Simulation summary

HSE06 predicts that an In–Te defect pair (In_Si–Te_Si) in Si (charge 0, spin 1/2, about C3v symmetry, nucleus: Si with 4 Si at 2.35 to 2.36 Å, 3.63 Å from the atom with the most spin, mean of 6 alike) (remark: the cell is far too small for this state; the isotropic part lacks core polarization) has an isotropic ²⁹Si hyperfine coupling a of -11.1 MHz and an axial ²⁹Si hyperfine coupling b (A∥ = a + 2b) of -0.52 MHz.
PBEsol on HSE06 geometries predicts that a Be–Sc defect pair (Be_Si–Sc_Si) in 4H-SiC (P6_3mc) (4H polytype, charge -2, spin 1/2, on the hexagonal site of Si and the quasi-cubic site of Si, about Cs symmetry, nucleus: Si with 4 C at 1.86 to 1.89 Å, 4.5 Å from the atom with the most spin, mean of 2 alike) (remark: the isotropic part lacks core polarization) has an isotropic ²⁹Si hyperfine coupling a of -7.77 MHz and an axial ²⁹Si hyperfine coupling b (A∥ = a + 2b) of -1.70 MHz.